DFT results

1. RbBrCl2 (space group P63/mmc), Se(Br) defect, 1 of 8 replaced: GGA-PBEsol M_tot per cell 1 μB, largest local magnetic moment (spin contribution) 0.477 μB
2. Ni (space group Fm-3m), Pb substituting for Ni, 1 in 27: GGA-PBEsol (remark: doubtful) M_tot per cell 14.32 μB
3. lanthanum scandate (space group P-6m2), neutral V(La) defect, supercell of 45 atoms: GGA-PBEsol (remark: doubtful: the moment doesn't fit the electron count, so bands are partly filled on this k-mesh) M_tot per cell 2.749 μB, largest local magnetic moment (spin contribution) 0.119 μB
4. LaCrOSe2 (space group C2/m), Pt substituting for Cr (12-fold site), 1 in 6: HSE12s M_tot per cell 14.63 μB, largest local magnetic moment (spin contribution) 3.179 μB